First-principles data

Q: What does HSE06 on r2SCAN geometries give for GaAs (F-43m) with Si replacing 3.12% of the Ga atoms (6.9×10²⁰ cm⁻³) (periodic dopants in charge state q = 0, undoped lattice parameters from r2SCAN, w/o SOC) (remark: not checked against measurements; the sampled k-points may miss some valleys)?
A: The Fermi level relative to the conduction band minimum is 0.715 eV.

Task: estimate the LAK on r2SCAN geometries result for InGaZnO4:Sb (R3m) at a doping concentration of 7.7×10²⁰ cm⁻³ (6.25% of Zn replaced) (crystal with separate Ga and Zn layers, neutral dopants in a periodic supercell, undoped r2SCAN lattice parameters, Cs site symmetry, without SOC) (remark: not checked against measurements).
Answer: Fermi energy measured from the bottom of the conduction band in the dopant-free host with as many added electrons and a uniform neutralizing background 0.973 eV

Q: What does HSE06 on r2SCAN geometries give for Sn-substituted GaN (P63mc, Ga-site dopant fraction 6.25%, dopant concentration 2.7×10²¹ cm⁻³) (periodic dopants in charge state q = 0, undoped lattice parameters from r2SCAN, w/o SOC) (remark: not checked against measurements)?
A: The Fermi energy referenced to the CBM (RBA, dopant-free host, same electron density) is 1.897 eV and the D(EF) for rigid bands of the pure host at matched electron density is 3.6e+21 per eV per cm³.

Q: What does r²SCAN give for Br-substituted β-Ga2O3 (C2/m, Br on O sites, Br/(Br+O) = 2.78 at.%, 1.6×10²¹ cm⁻³) (periodic array of neutral dopants, site beside 3 Ga (1 of them tetrahedral), at the undoped r2SCAN lattice, no spin-orbit coupling) (remark: not checked against measurements; forms that distort the whole host were lower)?
A: The Fermi level relative to the conduction band minimum is 1.360 eV.

Task: estimate the r²SCAN result for Si3Ge (P-4m2) with Sb on 6.25% of the Ge sites (7.5×10²⁰ cm⁻³) (ordered alloy, periodic array of neutral dopants, at the undoped r2SCAN lattice, no spin-orbit coupling) (remark: not checked against measurements).
Answer: Fermi energy referenced to the CBM (RBA, dopant-free host, same electron density) 0.403 eV and D(EF) for rigid bands of the pure host at matched electron density 4.2e+21 per eV per cm³

Q: What does LAK on r2SCAN geometries give for heavily doped β-Ga2O3 (C2/m) in which Ge occupies 2.5% of the Ga positions (N_Ge = 9.5×10²⁰ cm⁻³) (periodic neutral impurity centers of C1h symmetry, 4 O in the first coordination shell, pristine r2SCAN lattice vectors, non-SOC calculation) (remark: not checked against measurements; another form is close in energy, and other methods may prefer it)?
A: The Fermi energy measured from the bottom of the conduction band in the dopant-free host with as many added electrons and a uniform neutralizing background is 1.026 eV.

Q: What does TASK on r2SCAN geometries give for SiGe (F-43m) with Bi replacing 0.926% of the Si atoms (2.2×10²⁰ cm⁻³) (chemically ordered alloy, periodic neutral impurities, r2SCAN lattice of the undoped host, spin-orbit coupling neglected) (remark: not checked against measurements)?
A: The Fermi energy measured from the bottom of the conduction band in the dopant-free host with as many added electrons and a uniform neutralizing background is 0.103 eV.

Q: What does LAK on r2SCAN geometries give for germanium (space group Fd-3m) substitutionally doped with arsenic to 8.1×10²⁰ atoms/cm³ (1.85 atomic percent) (regularly spaced neutral dopants, constrained to the pristine r2SCAN cell, no SO coupling, CBM assigned to the L point) (remark: not checked against measurements)?
A: The Fermi energy referenced to the CBM (RBA, dopant-free host, same electron density) is 0.399 eV and the D(EF) for rigid bands of the pure host at matched electron density is 5.4e+21 per eV per cm³.

Task: estimate the TASK on r2SCAN geometries result for Sb-doped Si3Ge (P-4m2, 1.5×10²¹ cm⁻³, 12.5% of Ge sites substituted) (chemically ordered alloy, periodic neutral impurities, r2SCAN lattice of the undoped host, spin-orbit coupling neglected) (remark: not checked against measurements; the sampled k-points may miss some valleys).
Answer: Fermi level relative to the conduction band minimum 0.710 eV

Q: What does LAK on r2SCAN geometries give for crystalline InGaZnO4 (R3m) at a substitutional Sn doping level of 1.4×10²¹/cm³ (In-site fraction 11.1%) (host crystal with unmixed Ga and Zn layers at its undoped r2SCAN lattice constants, regularly spaced neutral dopants, without spin-orbit effects) (remark: not checked against measurements)?
A: The Fermi level relative to the conduction band minimum is 1.303 eV.

Task: estimate the r²SCAN result for heavily doped β-Ga2O3 (C2/m) in which Zr occupies 2.5% of the Ga positions (N_Zr = 9.5×10²⁰ cm⁻³) (dopants: neutral and periodic, site neighbors: 6 O, lattice: undoped r2SCAN, SOC: off) (remark: not checked against measurements).
Answer: Fermi energy measured from the bottom of the conduction band in the dopant-free host with as many added electrons and a uniform neutralizing background 1.046 eV

Task: estimate the LAK on r2SCAN geometries result for silicon (space group Fd-3m) substitutionally doped with bismuth to 7.7×10²⁰ atoms/cm³ (1.56 atomic percent) (periodic dopants in charge state q = 0, undoped lattice parameters from r2SCAN, w/o SOC) (remark: not checked against measurements).
Answer: Fermi energy referenced to the CBM (RBA, dopant-free host, same electron density) 0.233 eV and D(EF) for rigid bands of the pure host at matched electron density 6.1e+21 per eV per cm³